formula	symmetry	case	method	result
β-Si₃N₄	-	zinc replacing silicon, q = 0, S = 1, approx. Cs point group	r²SCAN on HSE06 geometries	total spin population on the N atoms 1.98 electrons; total spin population on the Si atoms -0.01 electrons; total spin population on the Zn atoms 0.04 electrons
Si₂N₂O	#36	silicon–nitrogen divacancy (V_Si–V_N), q = 0, S = 1/2, approximately C1 symmetry	PBEsol on HSE06 geometries	total spin population on the N atoms 0.85 electrons; total spin population on the O atoms 0.13 electrons; total spin population on the Si atoms 0.01 electrons